compound  symmetry  theory  calculated density [g/cc]  formation energy ΔE_cp relative to the most competing phases [meV per atom]  DOS at the Fermi level [per eV per atom]
chromium oxide (Cr₇O₁₂)  P312  r²SCAN+U  5.09  82  0.12